With rev-vdW-DF2, we obtain for an ordered monolayer of the thiol C11H22S (R-SH → RS* + ½ H2, R = undec-10-enyl) on bare W(110) surface (3.54 molecules per nm², 1 per cell) (remark: not checked against measurements) a per-molecule reaction energy ΔE_r (from the uncoated surface and gaseous reactant, ΔE_r < 0 favorable) of -3.32 eV, an area-normalized reaction energy with respect to the uncoated substrate and the vapor (negative values favorable) of -11.7 eV/nm² and a WF of the uncoated surface of 5.07 eV.
With r²SCAN, we obtain for a free-standing (111) slab, 1.98 nm thick, of TiSi2 (titanium disilicide) in Fddd, orthorhombic (with a the shortest axis and c the longest, 32 atomic layers, both faces Si-terminated and cut 0.28 Å above the next Si layer) (remark: this method missed its lab check on elements' work functions; partly reconstructed from the ideal cut) an electron work function of 5.04 eV.
Calculations on the reaction Ru(acac)* + O* → Ru* + CH3C(O)2CHC(CH3)O* on Ru(0001) (acac: acetylacetonate) with RPBE//rev-vdW-DF2 (remark: this method puts whole depositions too far uphill) yield a ΔE of reaction with adsorbates at infinite separation of 1.66 eV.
With ωB97M-V//ωB97X-D3(BJ), we obtain for the gas-phase dissociative ionization e⁻ + Bi(OtBu)3 → Bi(OtBu)2 + OtBu⁺ (rearranged) + 2 e⁻ (remark: not checked against measurements) a thermochemical onset at 0 K of 8.66 eV.
Calculations on the gas-phase reaction WF6 + cyclo[NHSiH2NHSiH2] → W(NHSiH2NHSiH2F)F5 (second reactant: a molecular model of a silazane ring of two Si; surface modeled: silicon nitride) with ωB97X-D3(BJ) yield a W Hirshfeld charge (product) of 0.93 e and a q_Hirshfeld(Si) at the reaction site in the product of 0.45 e.
With optB88-vdW//rev-vdW-DF2, we obtain for the decomposition of chemisorbed or physisorbed SiHCl3 to surface-bound SiCl3 and H on Co/Si-terminated CoSi(100) (remark: not checked against measurements; a pose with a barely broken bond is lower) a ΔE of reaction with adsorbates at infinite separation of -0.45 eV.
With r2SCAN+rVV10, we obtain for GaN, layered hexagonal, buckling suppressed by constraint, Sc dopant on 8.33% of cation sites (clamped to the wurtzite phase's (0001) plane at -3% biaxial strain, one quasi-random Ga44Sc4N48 cell) (remark: not checked against measurements) a lattice constant a of 3.109 Å and a c lattice parameter of 5.838 Å.
With r²SCAN, we obtain for a B-for-Si substitution next to a C-for-N substitution in β-trisilicon tetranitride (charge +2, on the N site with 3 Si at 1.73 Å, atom: N with 1 C at 1.35 Å and 2 Si at 1.87 to 1.89 Å, 1.3 Å from the defect) a net Bader charge on N in the ground state of -1.79 e and a shift in the QTAIM atomic charge of N from its value in the defect-free crystal of 0.52 e.
Calculations on the reaction OH* + BuSH → SBu* + H2O (BuSH = butanethiol) on amorphous TiO2 with 4.1 OH per nm² (1.46 nm² cell, gas at 10 Pa) with transition-state theory on optB88-vdW//r2SCAN+rVV10 (remark: not checked against measurements; one patch of a glass that a learned potential made) yield an E_a for desorption of the gaseous product (Arrhenius, 250 °C) of 0.64 eV and a log10 of the desorption rate constant of the gaseous product in s⁻¹ at 250 °C of 10.7.
Calculations on the Σ33 (714)[11-2] STGB in FCC Ir with r²SCAN (remark: not checked against measurements) yield a work of separation of 4.58 J m⁻².
With HISS, we obtain for interstitial O in amorphous InGaZnO4 of low density (5.24 g/cm³) (at a site where it rests at charge 0 as a peroxide ion, with O bonded to Ga at 1.93 Å, In at 2.28 Å, and O bonded to Zn at 1.96 Å, In at 2.22 Å, Fermi level at the conduction band minimum, against ½O2) (remark: a learned potential made the glass; not checked against measurements, and a related check on crystals missed; one site in one model) a formation energy of the defect in the 0 charge state of 1.11 eV and a formation energy of the defect in the -2 charge state of -1.41 eV.
With optB88-vdW//r2SCAN+rVV10, we obtain for the reaction CoCp2 → C10H9Co* + H* (by C-H scission; CoCp2 = bis(cyclopentadienyl)cobalt) at a full inhibitor layer of acetylacetone (enol) (bound by Hacac → C5H7O2* + ½ H2; 2.7 per nm²) on clean Co(0001) surface (1.47 nm² cell) (remark: not checked against measurements; its electronic state is in doubt; the inhibitors move aside, over an unknown barrier) a reaction energy from the separated reactants to the adsorbed products of 0.10 eV.
With r2SCAN+rVV10//rev-vdW-DF2, we obtain for SiHCl2(a) → SiHCl(a) + Cl(a) on the Si-terminated (112) face of the tetragonal polymorph of WSi2 (remark: not checked against measurements) a ΔE of reaction with adsorbates at infinite separation of -0.52 eV.
With r2SCAN+rVV10, we obtain for a gain peak (mostly the Ge-H stretch of GeH bonded to three Ge) in the infrared difference spectrum (after less before, reacting groups only, field normal to the surface, 20 cm-1 line width) of the step Ge-H* + Hf(NMe2)4 → Ge-Hf(NMe2)3* + HNMe2 on H-terminated Ge(100)-(2×1) (one H per dimer atom) (1.3 nm² cell) (remark: not checked against measurements; this method's intensities are noisy on Si and Ge, and weak ones by twofold or more; the product may have lower forms) a per-cell gain in infrared absorption intensity, given as that of one equally tall line of 52 km/mol.
With r2SCAN+rVV10, we obtain for Hf0.5Zr0.5O2 (polar orthorhombic Pca2₁) doped with Sc on 6.25% of the cation sublattice and charge-balanced by vacancies on 1.56% of O sites (clamped to the polar phase's (111) plane at -3% biaxial strain, in its own lowest orientation, one quasi-random Hf15Zr15Sc2O63 cell) (remark: not checked against measurements) a calculated bandgap energy (counting any defect levels) of 3.87 eV.
With rev-vdW-DF2, we obtain for the reaction Mo(C6H6)2* + O* → Mo(C6H6)* + cyclo[CH(O)CHCHCHCHCH]* on Mo(321) (remark: this method puts whole depositions too far uphill) a ΔE of reaction with adsorbates at infinite separation of 0.36 eV.